Computed values

With one-shot HSE06 on r2SCAN+rVV10 orbitals and geometries, we obtain for a free-standing (-101) film of 8 cation layers cut from monoclinic (P21/c) HfO2 (with 2 × (O replaced by 2 F) on each face per 35 Å² cell) (remark: not checked against measurements; the k-mesh can miss a band edge) a mean electron affinity χ of the two faces, referenced to the bulk conduction band minimum of 4.25 eV.
Calculations on a nonpolar o-phase (Pbcn) ZrO2 (001) film with 5 layers of metal ions and vacuum on both sides (indexed on a 5.0 × 5.6 × 5.2 Å cell, bare) with one-shot HSE06 on r2SCAN+rVV10 orbitals and geometries (remark: not checked against measurements; the Pbcn crystal isn't quite a minimum; the k-mesh can miss a band edge) yield an electron affinity (EA) from the bulk conduction band minimum, higher-vacuum-level face of 2.59 eV and an electron affinity from the bulk CBM at the surface with the lower vacuum level of 1.43 eV.
With r2SCAN+rVV10, we obtain for a vacuum-separated Hf0.5Zr0.5O2 (101) slab containing 12 cation layers and constructed from the monoclinic structure (space group P21/c) (Hf and Zr in alternate planes, bare) (remark: not checked against measurements; the k-mesh can miss a band edge) a mean electron affinity χ of the two faces, referenced to the bulk conduction band minimum of 1.92 eV.